Simulation summary

1. densified non-crystalline SiO$_{2}$, one NH3 molecule, single-cell bottleneck in a ring containing 6 silicon and 6 oxygen atoms, center-to-nearest-atom distance 2.05 Å in the pristine glass, closest approach 1.70 Å between H and O: PBE0-D3(BJ) on r²SCAN+rVV10 geometries (remark: not checked against measurements; the glass is a bond-switching model; a lower path may be missing) gas permeation barrier, taken as the maximum insertion energy along the easiest path through the glass with respect to the free gas 1.74 eV, migration barrier from the lowest-energy site to the highest saddle point on the most favorable path through the glass 2.40 eV